yttrium cobalt telluride Y5CoTe2 in Pnma, #62
functional: r²SCAN+rVV10
average net Bader charge per Y atom: 1.24 e
average net Bader charge per Co atom: -2.70 e
average net Bader charge per Te atom: -1.75 e

titanium silicide Ti3Si in Pmmn, #59
functional: r2SCAN
average net Bader charge per Ti atom: 0.67 e
average net Bader charge per Si atom: -2.01 e

HfCoNiPt in Pmmm
functional: r2SCAN
average net Bader charge per Hf atom: 1.73 e
average net Bader charge per Co atom: -0.18 e
average net Bader charge per Ni atom: -0.29 e
average net Bader charge per Pt atom: -1.25 e

V2Ni3Pd2 in C2/m
functional: r2SCAN
average net Bader charge per V atom: 1.13 e
average net Bader charge per Ni atom: -0.32 e
average net Bader charge per Pd atom: -0.64 e

KHg5Br11 in C2/m
functional: r²SCAN+rVV10
average net Bader charge per K atom: 0.88 e
average net Bader charge per Hg atom: 0.71 e
average net Bader charge per Br atom: -0.40 e

Cs2Sn(PO4)2 in P-3, #147
functional: r2SCAN
average net Bader charge per Cs atom: 0.89 e
average net Bader charge per Sn atom: 2.77 e
average net Bader charge per P atom: 3.88 e
average net Bader charge per O atom: -1.54 e

MnPdZn2 in Fm-3m
functional: r2SCAN
average net Bader charge per Mn atom: 0.63 e
average net Bader charge per Pd atom: -0.82 e
average net Bader charge per Zn atom: 0.10 e

calcium copper oxide CaCu2O4 in I4_1/amd, #141
functional: r2SCAN
average net Bader charge per Ca atom: 1.62 e
average net Bader charge per Cu atom: 1.29 e
average net Bader charge per O atom: -1.05 e

ThNi4Cd in F-43m
functional: r2SCAN
average net Bader charge per Th atom: 1.58 e
average net Bader charge per Ni atom: -0.41 e
average net Bader charge per Cd atom: 0.07 e

copper niobium sulfide CuNb4S8 in P6_3/mmc, #194
functional: r2SCAN
average net Bader charge per Cu atom: 0.69 e
average net Bader charge per Nb atom: 1.66 e
average net Bader charge per S atom: -0.91 e

Ca2EuAsCl3 in P4/mmm, #123
functional: r²SCAN+rVV10
average net Bader charge per Ca atom: 1.51 e
average net Bader charge per Eu atom: 1.47 e
average net Bader charge per As atom: -1.96 e
average net Bader charge per Cl atom: -0.85 e

Ca-Pt compound CaPt in P6_3/mmc, #194
functional: r2SCAN
average net Bader charge per Ca atom: 1.38 e
average net Bader charge per Pt atom: -1.38 e

KGeTaS5 in P-1, #2
functional: r2SCAN
average net Bader charge per K atom: 0.87 e
average net Bader charge per Ge atom: 1.42 e
average net Bader charge per Ta atom: 2.21 e
average net Bader charge per S atom: -0.90 e

titanium selenide Ti45Se16 in C2/m, #12
functional: r2SCAN
average net Bader charge per Ti atom: 0.59 e
average net Bader charge per Se atom: -1.65 e

Pd-Pt-Sn compound Pd4PtSn10 in R-3m, #166
functional: r2SCAN
average net Bader charge per Pd atom: -0.81 e
average net Bader charge per Pt atom: -1.27 e
average net Bader charge per Sn atom: 0.45 e

calcium platinum silicide Ca2Pt8Si in Amm2, #38
functional: r2SCAN
average net Bader charge per Ca atom: 1.50 e
average net Bader charge per Pt atom: -0.60 e
average net Bader charge per Si atom: 1.83 e

calcium yttrium silver selenide CaYAgSe3 in P2_1/m, #11
functional: r2SCAN
average net Bader charge per Ag atom: 0.11 e
average net Bader charge per Ca atom: 1.54 e
average net Bader charge per Y atom: 1.96 e
average net Bader charge per Se atom: -1.20 e

strontium cerium oxide SrCeO3 in Pnma, #62
functional: r2SCAN
average net Bader charge per Sr atom: 1.61 e
average net Bader charge per Ce atom: 2.32 e
average net Bader charge per O atom: -1.31 e

strontium yttrium tin oxide Sr2Y2Sn2O in I4/mmm, #139
functional: r2SCAN
average net Bader charge per Sr atom: 1.37 e
average net Bader charge per Y atom: 1.66 e
average net Bader charge per Sn atom: -2.26 e
average net Bader charge per O atom: -1.54 e

barium calcium manganese sulfide BaCaMnS3 in Pnma, #62
functional: r2SCAN
average net Bader charge per Ba atom: 1.47 e
average net Bader charge per Ca atom: 1.56 e
average net Bader charge per Mn atom: 1.12 e
average net Bader charge per S atom: -1.38 e

barium iron oxide Ba2FeO4 in I4/mmm, #139
functional: r²SCAN+U
average net Bader charge per Ba atom: 1.55 e
average net Bader charge per Fe atom: 1.92 e
average net Bader charge per O atom: -1.25 e

Ni-Ir compound Ni3Ir in Imm2, #44
functional: r2SCAN
average net Bader charge per Ni atom: 0.15 e
average net Bader charge per Ir atom: -0.46 e

SrCa2YPd in P4/mmm
functional: r2SCAN
average net Bader charge per Sr atom: 0.81 e
average net Bader charge per Ca atom: 1.17 e
average net Bader charge per Y atom: 0.13 e
average net Bader charge per Pd atom: -3.30 e

CaLa2Cu2Zn2Si4 in Immm
functional: r2SCAN
average net Bader charge per Ca atom: 1.41 e
average net Bader charge per La atom: 1.51 e
average net Bader charge per Cu atom: -0.61 e
average net Bader charge per Zn atom: 0.01 e
average net Bader charge per Si atom: -0.81 e